{"compound": "reaction Sc(CH3CH(CH2)CH3)Cp2* + H* → ScCp2* + CH3CH(CH3)CH3* on Al/Sc-terminated Al3Sc(111)", "method": "rev-vdW-DF2", "Sc-C distance in the transition state (breaking bond) [Å]": 2.40, "C-H distance in the transition state (forming bond) [Å]": 1.94, "magnitude of the transition state's imaginary frequency (rigid slab) [cm-1]": 247, "net Bader charge on the adsorbate in the transition state [e]": -0.65, "zero-point correction to the forward barrier [eV]": -0.06}